When melt-quenched amorphous Al0.7Hf0.23Nb0.07O1.685 is calculated with r2SCAN+rVV10 (remark: a learned potential made the glass; this method failed its lab check; its conductivities tend to be low), the κ at 300 K in the Allen-Feldman model is 1.09 W m-1 K-1 and the thermal diffusivity at 300 K is 0.430 mm²/s. When melt-quenched amorphous Ta0.73Ti0.27O2.365 is calculated with r2SCAN+rVV10 (remark: a learned potential made the glass; this method failed its lab check; its conductivities tend to be low), the κ at 300 K in the Allen-Feldman model is 0.762 W m-1 K-1 and the thermal diffusivity at 300 K is 0.333 mm²/s. When melt-quenched amorphous B0.45N0.4H0.15 (density 2.411 g/cm³) is calculated with r2SCAN+rVV10 (remark: a learned potential made the glass; this method failed its lab check; its conductivities tend to be low), the κ at 300 K in the Allen-Feldman model is 1.52 W m-1 K-1 and the thermal diffusivity at 300 K is 0.694 mm²/s. When melt-quenched amorphous C0.58H0.28Si0.14 (density 1.901 g/cm³) is calculated with r2SCAN+rVV10 (remark: a learned potential made the glass; this method failed its lab check; its conductivities tend to be low), the κ at 300 K in the Allen-Feldman model is 0.914 W m-1 K-1 and the thermal diffusivity at 300 K is 0.539 mm²/s. We ran r2SCAN+rVV10 on amorphous Si87Al13 oxynitride with 61% N (remark: a learned potential made the glass; this method failed its lab check; its conductivities tend to be low) and found that its κ at 300 K in the Allen-Feldman model is 1.28 W m-1 K-1 and its thermal diffusivity at 300 K is 0.622 mm²/s. When amorphous H49C40B11 at 1.324 g/cm³ is calculated with r2SCAN+rVV10 (remark: a learned potential made the glass; this method failed its lab check; its conductivities tend to be low), the κ at 300 K in the Allen-Feldman model is 0.563 W m-1 K-1 and the thermal diffusivity at 300 K is 0.331 mm²/s. When melt-quenched amorphous Al0.9Si0.1OxNy (N/(N+O) = 0.27) is calculated with r2SCAN+rVV10 (remark: a learned potential made the glass; this method failed its lab check; its conductivities tend to be low), the κ at 300 K in the Allen-Feldman model is 1.48 W m-1 K-1 and the thermal diffusivity at 300 K is 0.624 mm²/s. We ran r2SCAN+rVV10 on melt-quenched amorphous Ga0.39Ta0.33Hf0.28O1.97 (remark: a learned potential made the glass; this method failed its lab check; its conductivities tend to be low) and found that its κ at 300 K in the Allen-Feldman model is 0.735 W m-1 K-1 and its thermal diffusivity at 300 K is 0.309 mm²/s. When melt-quenched amorphous Si0.71H0.24B0.05 (density 1.995 g/cm³) is calculated with r2SCAN+rVV10 (remark: a learned potential made the glass; the alloy has partly unmixed; this method failed its lab check; its conductivities tend to be low), the κ at 300 K in the Allen-Feldman model is 0.551 W m-1 K-1 and the thermal diffusivity at 300 K is 0.333 mm²/s. When melt-quenched amorphous Si0.47Al0.29Li0.17Ba0.07O1.53 is calculated with r2SCAN+rVV10 (remark: a learned potential made the glass; this method failed its lab check; its conductivities tend to be low), the κ at 300 K in the Allen-Feldman model is 0.930 W m-1 K-1 and the thermal diffusivity at 300 K is 0.460 mm²/s. When melt-quenched amorphous Ti0.66Hf0.19Y0.15O1.925 is calculated with r2SCAN+rVV10 (remark: a learned potential made the glass; this method failed its lab check; its conductivities tend to be low), the κ at 300 K in the Allen-Feldman model is 1.03 W m-1 K-1 and the thermal diffusivity at 300 K is 0.391 mm²/s. When melt-quenched amorphous As31Ge12Sb9Se48 is calculated with r2SCAN+rVV10 (remark: a learned potential made the glass; this method failed its lab check; its conductivities tend to be low), the κ at 300 K in the Allen-Feldman model is 0.144 W m-1 K-1 and the thermal diffusivity at 300 K is 0.107 mm²/s. We ran r2SCAN+rVV10 on melt-quenched amorphous B0.47Al0.33Si0.2O1.6 (remark: a learned potential made the glass; this method failed its lab check; its conductivities tend to be low) and found that its κ at 300 K in the Allen-Feldman model is 0.764 W m-1 K-1 and its thermal diffusivity at 300 K is 0.412 mm²/s. We ran r2SCAN+rVV10 on melt-quenched amorphous Al0.56Si0.44OxNy (N/(N+O) = 0.29) (remark: a learned potential made the glass; this method failed its lab check; its conductivities tend to be low) and found that its κ at 300 K in the Allen-Feldman model is 1.27 W m-1 K-1 and its thermal diffusivity at 300 K is 0.573 mm²/s. When amorphous Sn53Zn47 oxide is calculated with r2SCAN+rVV10 (remark: a learned potential made the glass; this method failed its lab check; its conductivities tend to be low), the κ at 300 K in the Allen-Feldman model is 0.800 W m-1 K-1 and the thermal diffusivity at 300 K is 0.312 mm²/s. When melt-quenched amorphous Ga8S30Se62 is calculated with r2SCAN+rVV10 (remark: a learned potential made the glass; this method failed its lab check; its conductivities tend to be low), the κ at 300 K in the Allen-Feldman model is 0.139 W m-1 K-1 and the thermal diffusivity at 300 K is 0.104 mm²/s. When amorphous Ti62Ge27Zr11 oxide is calculated with r2SCAN+rVV10 (remark: a learned potential made the glass; this method failed its lab check; its conductivities tend to be low), the κ at 300 K in the Allen-Feldman model is 1.05 W m-1 K-1 and the thermal diffusivity at 300 K is 0.416 mm²/s. When amorphous Hf76La16Si8 oxynitride with 44% N is calculated with r2SCAN+rVV10 (remark: a learned potential made the glass; this method failed its lab check; its conductivities tend to be low), the κ at 300 K in the Allen-Feldman model is 0.724 W m-1 K-1 and the thermal diffusivity at 300 K is 0.317 mm²/s. We ran r2SCAN+rVV10 on melt-quenched amorphous C0.7Si0.23H0.07 (density 2.629 g/cm³) (remark: a learned potential made the glass; this method failed its lab check; its conductivities tend to be low) and found that its κ at 300 K in the Allen-Feldman model is 1.14 W m-1 K-1 and its thermal diffusivity at 300 K is 0.567 mm²/s. When melt-quenched amorphous Nb0.55Ga0.45O2.05 is calculated with r2SCAN+rVV10 (remark: a learned potential made the glass; this method failed its lab check; its conductivities tend to be low), the κ at 300 K in the Allen-Feldman model is 0.687 W m-1 K-1 and the thermal diffusivity at 300 K is 0.329 mm²/s. We ran r2SCAN+rVV10 on melt-quenched amorphous Ga30Ge39Se31 (remark: a learned potential made the glass; this method failed its lab check; its conductivities tend to be low) and found that its κ at 300 K in the Allen-Feldman model is 0.306 W m-1 K-1 and its thermal diffusivity at 300 K is 0.190 mm²/s. When melt-quenched amorphous B0.61Si0.28Zr0.11O1.695 is calculated with r2SCAN+rVV10 (remark: a learned potential made the glass; this method failed its lab check; its conductivities tend to be low), the κ at 300 K in the Allen-Feldman model is 0.597 W m-1 K-1 and the thermal diffusivity at 300 K is 0.344 mm²/s. When melt-quenched amorphous Ti0.92Pb0.08O1.92 is calculated with r2SCAN+rVV10 (remark: a learned potential made the glass; this method failed its lab check; its conductivities tend to be low), the κ at 300 K in the Allen-Feldman model is 1.09 W m-1 K-1 and the thermal diffusivity at 300 K is 0.419 mm²/s. We ran r2SCAN+rVV10 on melt-quenched amorphous Si0.8Al0.2OxNy (N/(N+O) = 0.8) (remark: a learned potential made the glass; this method failed its lab check; its conductivities tend to be low) and found that its κ at 300 K in the Allen-Feldman model is 1.35 W m-1 K-1 and its thermal diffusivity at 300 K is 0.647 mm²/s.